Calculated properties

Within r²SCAN on HSE06 geometries, interstitial Fe in β-Si3N4 [P63/m] (charge +1, spin 3/2, about S6 symmetry, nucleus: Fe with 6 N at 2.44 Å, part of the defect and with the most spin) (remark: transition-metal guests' couplings missed their lab check; the orbital term is left out, and may be large) is found to have a ⁵⁷Fe Fermi contact coupling of -13.1 MHz and an axial component T of the ⁵⁷Fe hyperfine tensor (A∥ = a_iso + 2T) of -0.42 MHz.